Calculated properties

DFT (r2SCAN) run on InAl4P5 [I-4m2], neutral Al-on-In antisite, 50-atom cell, from the pure elements finished: defect formation energy = -0.84 eV
hybrid DFT (HSE06) run on tetragonal SrLa2InN [P4/mmm], neutral antisite La on the Sr sublattice (La_Sr), pure-element reservoirs, 30-atom supercell (remark: doubtful: it includes the strain energy of another functional's geometry) finished: defect formation energy = -0.76 eV
PET-OMat-S (machine-learned potential) run on La5Zn2Sn [I4/mcm], neutral La vacancy (14-fold site), 32-atom cell, from the pure elements finished: defect formation energy = 1.26 eV
DFT (r2SCAN) run on cubic Mg2Pt6B [Fm-3m], neutral B monovacancy (V_B), pure-element reservoirs, 36-atom supercell finished: defect formation energy = 1.78 eV
DFT (PBEsol) run on cubic MgYAgCu [F-43m], neutral Mg monovacancy (V_Mg), pure-element reservoirs, 32-atom supercell (remark: doubtful) finished: defect formation energy = 2.01 eV
rev-vdW-DF2 run on monoclinic La3Pt7Ag2 [C2/m], neutral La monovacancy (V_La) (20-fold site), pure-element reservoirs, 36-atom supercell (remark: doubtful: it includes the strain energy of another functional's geometry) finished: defect formation energy = 3.18 eV
SevenNet-0 (machine-learned potential) run on monoclinic RuOsTe4 [P2/m], neutral native Os interstitial (Os_i), pure-element reservoirs, 24-atom supercell finished: defect formation energy = 1.60 eV
DFT (r2SCAN) run on tetragonal PdPtCo2Ge2 [P4mm], neutral antisite Ge on the Co sublattice (Ge_Co), pure-element reservoirs, 24-atom supercell finished: defect formation energy = 0.60 eV
hybrid DFT (HSE06) run on monoclinic BaMg7Al5 [Cm], neutral Mg monovacancy (V_Mg) (next to 6 Al, 1 Ba and 7 Mg), pure-element reservoirs, 26-atom supercell (remark: doubtful: it includes the strain energy of another functional's geometry) finished: defect formation energy = 1.02 eV
DFT (PBEsol) run on monoclinic Sn7Ge9 [Cm], neutral Ge monovacancy (V_Ge) (site 3 of 9), Sn-rich limit, 48-atom supercell (remark: doubtful: a label or description may not fit the structure that was computed) finished: defect formation energy = 0.28 eV
r²SCAN+SOC run on Mg4Au2Sn [R-3m], neutral Mg vacancy (11-fold site), 28-atom cell, from the pure elements finished: defect formation energy = 0.88 eV
hybrid DFT (HSE06) run on tetragonal AuAgIn4 [P4/mmm], neutral Ag monovacancy (V_Ag), pure-element reservoirs, 24-atom supercell (remark: doubtful: it includes the strain energy of another functional's geometry) finished: defect formation energy = 0.54 eV
PET-OMat-S (machine-learned potential) run on Y3PtNi8 [Cm], neutral Y vacancy (next to 12 Ni, 1 Pt and 3 Y), 36-atom cell, from the pure elements finished: defect formation energy = 2.62 eV
hybrid DFT (HSE06) run on rhombohedral Zn4S3Te [R3m], neutral S monovacancy (V_S) (site 1 of 3), pure-element reservoirs, 32-atom supercell (remark: doubtful: it includes the strain energy of another functional's geometry) finished: defect formation energy = 3.89 eV
r²SCAN+SOC run on tetragonal AuAg5Te8 [I-4], neutral Ag monovacancy (V_Ag) (next to 4 Te), pure-element reservoirs, 28-atom supercell (remark: doubtful: it includes the strain energy of another functional's geometry) finished: defect formation energy = 0.38 eV
DFT (PBEsol) run on monoclinic Cu3Zn [C2/m], neutral Cu monovacancy (V_Cu) (site 2 of 3), Zn-rich limit, 32-atom supercell finished: defect formation energy = 0.93 eV
PET-OMat-S (machine-learned potential) run on orthorhombic InGa3As4 [Pmm2], neutral antisite As on the Ga sublattice (As_Ga) (site 1 of 2), pure-element reservoirs, 32-atom supercell finished: defect formation energy = 1.74 eV
GAM run on tetragonal La2Pd4Al3Si [P-4m2], neutral antisite Al on the La sublattice (Al_La), pure-element reservoirs, 30-atom supercell (remark: doubtful: it includes the strain energy of another functional's geometry) finished: defect formation energy = 3.69 eV
vdW-DF run on rhombohedral Ti2Al2Hf2C5 [R-3m], neutral Ti monovacancy (V_Ti), pure-element reservoirs, 33-atom supercell (remark: doubtful: it includes the strain energy of another functional's geometry) finished: defect formation energy = 4.51 eV
DFT (r2SCAN) run on rhombohedral B2NP [R3m], neutral antisite B on the P sublattice (B_P) (site 2 of 2), pure-element reservoirs, 32-atom supercell finished: defect formation energy = 0.99 eV
hybrid DFT (HSE06) run on orthorhombic Ra2MgSb2 [Ibam], neutral Sb monovacancy (V_Sb), pure-element reservoirs, 30-atom supercell (remark: doubtful: it includes the strain energy of another functional's geometry) finished: defect formation energy = 3.62 eV
DFT (PBEsol) run on tetragonal NbAgIn2 [P4/mmm], neutral Ag monovacancy (V_Ag), pure-element reservoirs, 32-atom supercell finished: defect formation energy = 0.86 eV
DFT (r2SCAN) run on triclinic In2PSb [P1], neutral P monovacancy (V_P) (site 1 of 2), pure-element reservoirs, 36-atom supercell (remark: doubtful) finished: defect formation energy = 2.08 eV
SevenNet-0 (machine-learned potential) run on rhombohedral Sc4Ag2ZnAl [R-3m], neutral antisite Ag on the Zn sublattice (Ag_Zn), pure-element reservoirs, 32-atom supercell finished: defect formation energy = 0.13 eV